Calculated properties

[DFT-HSE06] diamond cubic Si (Fd-3m), Pt on Si's site next to interstitial Na, charge 0, spin 1/2, about C1 symmetry, nucleus: Si with 4 Si at 2.33 to 2.36 Å, 3.96 Å from the atom with the most spin (remark: the ground state is unsure): spin density integrated over the atom's Voronoi cell = 0.034 electrons, PAW-sphere s spin population of the atom = 0.002 electrons, p-projected spin magnetization within the atom's PAW sphere = 0.010 electrons, atomic d spin population ρd (PAW sphere) = 0.002 electrons
[r²SCAN on HSE06 geometries] HfZrO4 (Pc), Mg-on-Hf substitution next to a Ta-on-Hf substitution, polar orthorhombic phase, Hf and Zr in alternate (001) planes, charge -2, spin 1/2, about C1 symmetry, nucleus: O with 1 Ta at 2.01 Å and 2 Zr at 2.07 to 2.15 Å, 2.01 Å from the atom with the most spin: spin density integrated over the atom's Voronoi cell = 0.020 electrons